Calculated properties

orthorhombic CoCuPd8 (Cmmm) (under 9 GPa pressure) was studied in PBEsol, where its net magnetic moment μ equals 0.38 μ_B/atom.

D03 triiron aluminide was studied in r2SCAN, where its net magnetic moment μ equals 1.87 μ_B/atom. In experiments on Fe3Al (Fm-3m), the saturation moment per atom is 1.3 μB.

Within SCAN, cubic MnGa (P213) is found to have a net magnetic moment μ of 1.61 μ_B/atom.

Heusler MnRh2Sn (Fm-3m) was studied in HSE06, where its net magnetic moment μ equals 1.28 μ_B/atom. In the lab, it shows a saturation moment per atom of 0.775 μB (L2_1).

Within HISS, monoclinic V2CdCl6 (C2/m) (remark: not the ground state) is found to have a net magnetic moment μ of 0.67 μ_B/atom.

Within PBEsol, orthorhombic Rb2CuBr3Cl (Amm2) (at the lattice parameters of Rb2AgBr3Cl) is found to have a net magnetic moment μ of 0.13 μ_B/atom.

tetragonal Fe3Co4Ge (P4/mmm) (under 2 GPa pressure) was studied in PBEsol, where its net magnetic moment μ equals 1.77 μ_B/atom.

Within r²SCAN+rVV10, monoclinic TiVMoSnS8 (P2/m) is found to have a net magnetic moment μ of 0.20 μ_B/atom.

cubic Fe3PdO (Pm-3m) was studied in rVV10, where its net magnetic moment μ equals 1.60 μ_B/atom.

tetragonal EuAgSn3 (I4mm) was studied in HISS, where its net magnetic moment μ equals 1.41 μ_B/atom.

Within HSE06, RuAlO4 (P21/c) is found to have a net magnetic moment μ of 0.17 μ_B/atom.

V3GaO8 (Cm) (-1.2% uniaxial strain along [010]) was studied in r²SCANh, where its net magnetic moment μ equals 0.17 μ_B/atom.

Within PBEsol+SOC, PbFe2I6 (C2/m) is found to have a net magnetic moment μ of 0.89 μ_B/atom.

trigonal Ni2Cu (P-3m1) was studied in r²SCAN+rVV10, where its net magnetic moment μ equals 0.43 μ_B/atom.

trigonal FeIr2 (P-3m1) was studied in r²SCAN+SOC, where its net magnetic moment μ equals 1.01 μ_B/atom.

Within WC, tetragonal SrCr2C2 (I4/mmm) ((001) in-plane biaxial strain of +1%) is found to have a net magnetic moment μ of 0.00 μ_B/atom.